Computed values

gas-phase ion-pair formation e⁻ + SbCl2(OtBu) → SbCl2⁻ + OtBu⁺ (rearranged) + e⁻ by B2GP-PLYP-D3(BJ)//ωB97X-D3(BJ) (remark: not checked against measurements; a ground state's spin is unsure) => reaction threshold energy from thermochemistry at 0 K 7.20 eV